Formula  Symmetry  Functional  Remark  E$_f$ [eV per atom]
HfTa$_2$MoO$_6$  #146  r2SCAN+D3(BJ)  doubtful: it includes the strain energy of another functional's geometry  -2.35